Calculations on RhCuTe4 [P2/m, monoclinic] (+0.8% uniaxial strain along [100]) with r2SCAN+D3(BJ) yield a density of electronic states g(E) within roughly 0.2 eV on either side of the Fermi level of 0.335 states/eV per atom. Calculations on TaVN2 [P321, trigonal] with DFT-PBEsol yield a heat of formation of -1.24 eV per atom. Calculations on rock-salt MgSe [Fm-3m, cubic] with GLLB-SC yield a calculated direct gap Eg,dir of 4.621 eV. In experiments on MgSe (zincblende, F-43m), the band gap is 4.0 eV. Calculations on Rb2AcYS4 [P2/m, monoclinic] (on the lattice of Rb2AcYSe4) with DFT-r2SCAN yield a lowest Γ-point phonon frequency excluding acoustic modes (imaginary reported as negative) of 44.84 1/cm, an average high-frequency dielectric constant of 4.050 and a n∞ (orientational average) of 2.012. Calculations on NiAgTe [F-43m, cubic] (on the lattice of NiCuTe) with DFT-r2SCAN yield a magnetization M of 0.00 μ_B/atom. With DFT-HSE06, we obtain for K2HgSiS2Se2 [C2, monoclinic] a calculated direct gap Eg,dir of 2.400 eV. With SevenNet-l3i5 (machine-learned potential), we obtain for full-Heusler TiRu2Sn (remark: without LO-TO splitting) a highest Γ-point phonon frequency of 207 1/cm. Calculations on Hf2ZrS4Se2 [Cm, monoclinic] with SevenNet-0+D3(BJ) (machine-learned potential) (remark: without LO-TO splitting) yield a highest Γ-point phonon frequency of 317 1/cm.